Computed values

HSE06 gives a Si atom (bonded to 4 Si at 2.35 to 2.39 Å; 2.3 Å from the defect's centre; 3.3 Å into the Si from the interface) at a Si vacancy (charge -1; spin moment 1 μB; 4.8 Å into the Si from the interface) in a stack of SiO2 on Si(001) (model 3) (remark: one small model of the interface; atoms move off their sites) a ground-state IAO charge of Si of -0.01 e.
HSE06 predicts that a Si atom (bonded to 4 O at 1.61 to 1.63 Å; 5.5 Å into the amorphous SiO2 from the interface) in a stack of SiO₂/Si₀.₇₅Ge₀.₂₅(110) strained to Si (remark: one small model of the interface) has a ground-state IAO charge of Si of 1.83 e.